DFT results

- Y3Cu4Si4 (space group Immm): r²SCAN plasma energy ħω_p along a 3.9 eV, ω_p (E ∥ b) 3.0 eV, c-axis plasma frequency 2.4 eV
- Ca3C3Se (space group #1): r²SCAN specific heat c_v at 298 K 0.587 J g⁻¹ K⁻¹
- Na2YbGeO4 (space group #121): r²SCAN 298 K rms displacement ⟨u_c²⟩^(1/2) of sodium atoms 0.102 Å, square root of the mean-square displacement (MSD) of Na along an axis normal to c at 298 K 0.115 Å, 298 K rms displacement ⟨u_c²⟩^(1/2) of ytterbium atoms 0.103 Å, square root of the mean-square displacement (MSD) of Yb along an axis normal to c at 298 K 0.089 Å, 298 K rms displacement ⟨u_c²⟩^(1/2) of germanium atoms 0.083 Å, square root of the mean-square displacement (MSD) of Ge along an axis normal to c at 298 K 0.077 Å
- LaSiO3F (space group #190): r²SCAN root-mean-square displacement of La along one axis at 298 K 0.077 Å, root-mean-square displacement of Si along one axis at 298 K 0.068 Å, root-mean-square displacement of O along one axis at 298 K 0.094 Å, root-mean-square displacement of F along one axis at 298 K 0.100 Å